DFT results

When RuF4 adsorbed on Al-terminated RuAl(100) precovered with 4.7 I per nm² (1.07 nm² cell) is calculated with rev-vdW-DF2, the shortest Ru-Al distance (adsorbate Ru, surface Al) is 2.73 Å, the shortest adsorbate-surface Ru-Ru bond length is 2.99 Å, the shortest F-Al distance (adsorbate F, surface Al) is 1.77 Å and the intra-adsorbate Ru–F bond length is 2.08 Å.